First-principles data

nickel disilicide in Fm-3m, #225, randomly distributed H interstitials, N_defects/N_sites = 2.9/100, static ions, directional average | r²SCAN + Kubo-Greenwood on PBEsol geometries (remark: not checked against measurements; over 15% unsure, as the sampled cells differ; the extrapolation to zero broadening is over 20% unsure; unreliable and perhaps mostly an artifact, as the method gives even the perfect crystal a sizable resistivity) | ρ0: 2.7 μΩ·cm | ratio of residual resistivity ρ0 to defect content: 0.93 μΩ cm per % of sites
titanium in P63/mmc, #194, randomly distributed N interstitials, N_defects/N_sites = 12.0/100, static ions, directional average | r²SCAN + Kubo-Greenwood on PBEsol geometries (remark: not checked against measurements) | ρ0: 113 μΩ·cm | ratio of residual resistivity ρ0 to defect content: 9.4 μΩ cm per % of sites
W5Si3 in I4/mcm, randomly placed Si vacancies, 6.2 per 100 lattice sites, or 17% of the Si sites, atoms at rest, averaged over directions | LDA + Kubo-Greenwood on PBEsol geometries (remark: not checked against measurements; spin-orbit coupling, which is left out, would probably raise it) | ρ0: 99.2 μΩ·cm | ratio of residual resistivity ρ0 to defect content: 16 μΩ cm per % of sites
iridium in Fm-3m, #225, randomly distributed N interstitials, N_defects/N_sites = 2.9/100, static ions, directional average | PBEsol + Kubo-Greenwood (remark: not checked against measurements) | ρ0: 12.6 μΩ·cm | ratio of residual resistivity ρ0 to defect content: 4.4 μΩ cm per % of sites
Al5W in P6322, antisite disorder, long-range order parameter -0.01, where 1 is ordered and 0 random, atoms at rest, averaged over directions | LDA + Kubo-Greenwood on PBEsol geometries (remark: not checked against measurements; a cell changed shape, which a film might not allow) | ρ0: 107 μΩ·cm
rhodium aluminide in Pm-3m, #221, randomly distributed H interstitials, N_defects/N_sites = 6.1/100, static ions, directional average | LDA + Kubo-Greenwood on PBEsol geometries (remark: not checked against measurements) | ρ0: 24.5 μΩ·cm | ratio of residual resistivity ρ0 to defect content: 4.0 μΩ cm per % of sites
tantalum nitride in Fm-3m, #225, randomly distributed substitutional Al on Ta sites, 6% of Ta sites, equivalent to 2.9 per 100 total lattice sites, no thermal vibrations, isotropic average | PBEsol + Kubo-Greenwood (remark: not checked against measurements; unreliable and perhaps mostly an artifact, as the method gives even the perfect crystal a sizable resistivity; the perfect host distorts too; part may come from the host's own distortion) | ρ0: 41.4 μΩ·cm | ratio of residual resistivity ρ0 to defect content: 14 μΩ cm per % of sites
HfN in Fm-3m, randomly placed C atoms on N sites, 12.0 per 100 lattice sites, or 24% of the N sites, atoms at rest, averaged over directions | r²SCAN + Kubo-Greenwood on PBEsol geometries (remark: not checked against measurements) | ρ0: 7.8 μΩ·cm | ratio of residual resistivity ρ0 to defect content: 0.65 μΩ cm per % of sites